First-principles data

DFT-HSE06 predicts that Y2Si2O7 (P21/m) has a calculated band gap of 7.07 eV. DFT-r2SCAN gives RbBiF6 (R-3) a net magnetization of 0.00 μB/atom.